Formula	Space group	Case	Method	Remark	Result
O5 Ru1 W1	Pmma	P substitutional on O (PO) (next to 2 Ru), 1 out of 20	HSE06	-	density of electronic states g(E) within roughly 0.4 eV on either side of the Fermi level 0.141 states/eV per atom
Ru1 Ti3	Immm	(0 1 0) face, film thickness 4.4 Å	r²SCAN+rVV10	-	electron work function 4.31 eV
M'-gadolinium tantalate	-	(0 1 0) face, film thickness 16.4 Å	PBEsol	-	E_vac − E_CBM 4.08 eV
B1 Ca2 Ir1	R3m	C substitutional on B (CB), 1 out of 13	BEEF-vdW	doubtful: it includes the strain energy of another functional's geometry	ΔE_sub 1.45 eV
PtO2	Pa-3	(110) surface, 10.4 Å film	HSE06	-	calculated minimum vertical band gap 1.189 eV
1T-silicon ditelluride	P-3m1	Sb substitutional on Te (SbTe), 1 out of 36	PET-OMAD-S (machine-learned potential)	doubtful: it includes the strain energy of another functional's geometry	ΔE_sub 0.58 eV
Ti2TaGe2	P4/mbm	(100) surface, 6.8 Å film	r²SCAN	-	mean NN distance 2.599 Å; separation of the film's two opposite outermost atomic planes 5.428 Å; minimum nearest-neighbour distance 2.577 Å
Bi2 Cs1 Pb2 Rb1	Imm2	(0 1 0) face, film thickness 7.0 Å	HSE06	-	calculated minimum vertical band gap 1.248 eV
Bi1 In3 Sn1	C2/m	(0 0 1) face, film thickness 10.6 Å	HSE06	doubtful: it includes the strain energy of another functional's geometry	E_surf 0.31 J/m²
FeCo3	I4/mmm	-	PBEsol	-	density of electronic states g(E) within roughly 0.2 eV on either side of the Fermi level 1.082 states/eV per atom; spin polarisation near the Fermi level -53.01 %; Hill shear modulus 99.61 GPa; VRH-averaged elastic modulus E 261.0 GPa; elastic stiffness constant C11 300.6 GPa; elastic stiffness constant C12 191.8 GPa
niobium monoxide	Pm-3m	H substitutional on O (HO), 1 out of 12	SevenNet-0 (machine-learned potential)	-	ΔE_sub 5.09 eV
B4 Ir4 La1	P4_2/n	(0 0 1) face, film thickness 4.0 Å	PBEsol	-	E_surf 2.22 J/m²
germanium diselenide	I-42d	Te substitutional on Se (TeSe), 1 out of 32	HSE06	-	a 6.032 Å; lattice parameter c 9.543 Å; mean dopant–neighbour distance over the 2 closest atoms 2.561 Å; volume change per atom 0.912 %
Hf1 Pt1 Te4	P-3m1	neutral Pt vacancy (VPt), 24-site supercell	r²SCAN+rVV10	-	mean outward NN displacement Δr around the defect -0.094 Å; maximum atomic displacement in the host lattice 0.627 Å
MnFe4	R-3m	Zn substituting for Mn, 1 in 7	PET-OMat-S (machine-learned potential)	-	ΔE_sub 0.01 eV
InAl5As6	P-4m2	Ge substituting for Al (site 2 of 3), 20% Ge	HSE06	-	calculated E_LUMO − E_HOMO 0.000 eV
Cd1 S1 Se4 Zn4	I-4m2	(1 0 0) face, film thickness 4.0 Å	r²SCAN	-	valence band maximum below the vacuum level 5.81 eV
Cu2 Ga1 Mg3 Y3	P31m	neutral Cu vacancy (VCu), 27-site supercell	PBEsol	-	density of electronic states g(E) within roughly 0.4 eV on either side of the Fermi level 0.748 states/eV per atom
Sb2 Se1 Te2	-	neutral Te antisite on the Sb site (TeSb) (next to 2 Se and 4 Te) in a sheet, supercell size: 20 atoms, reference: pure elements	rVV10	doubtful: it includes the strain energy of another functional's geometry	ΔE_f 1.10 eV
Cd1 Mg1 O6 Zn4	Cmmm	-	PBEsol	doubtful: it relaxed to a cell whose proportions differ from the given one's by over 8%	E_f -1.52 eV per atom
CaHf4Zn5	P4/mmm	(101) surface, 13.0 Å film	HSE06	-	electron work function 3.73 eV
Hf1 S16 Sn6 Zr1	Cm	-	r²SCAN+D3(BJ)	doubtful	electron effective mass m* 0.53 mₑ
Ag2 Au9 Pd1	P4/mmm	neutral Au vacancy (VAu) (site 3 of 4), 24-site supercell	HSE06	-	density of electronic states g(E) within roughly 0.4 eV on either side of the Fermi level 0.237 states/eV per atom
Pb3 S1 Se2 Te1 Zn1	Amm2	-	PET-OMAD-S (machine-learned potential)	-	E_f -0.41 eV per atom
Nb3Mo2	I4/mmm	neutral Nb vacancy (14-fold site), 25-atom cell	HSE12	-	density of electronic states g(E) within roughly 0.4 eV on either side of the Fermi level 0.655 states/eV per atom
BaCa2MgSi2O8	P-3	S substituting for O (4-fold site), 4.17% S	rVV10	-	calculated width of the largest electronic gap close to E_F 4.498 eV; calculated E_LUMO − E_HOMO 4.498 eV
stannite Ag2CdGeSe4	I-42m	-	r²SCAN+D3(BJ)	doubtful: it includes the strain energy of another functional's geometry	E_f -0.34 eV per atom
N1 Ta1 W1	P31m	-	HSE06	-	density of electronic states g(E) within roughly 0.4 eV on either side of the Fermi level 0.340 states/eV per atom
Mo1 Ti2 Zn2 Zr1	Cmmm	-	AM05	-	V/N 16.1 Å^3/atom
S2 Sn1 Sr1	P2_1/m	(0 0 1) face, film thickness 11.8 Å	HSE06	-	calculated E_g 0.90 eV
Al1 Fe1 Hf1 Rh1	-	(110) slab, t ≈ 9 Å, outermost Al atoms replaced with Tl	HSE06	-	density of electronic states g(E) within roughly 0.2 eV on either side of the Fermi level 0.261 states/eV per atom; spin polarisation near the Fermi level 28.60 %; largest local spin magnetic moment μ_spin 2.543 Bohr magnetons
Mn1 S6 Ti1 Zr2	R3	neutral S vacancy (VS) (site 2 of 2), supercell size: 30 atoms, reference: pure elements	PBEsol	-	ΔE_f 3.26 eV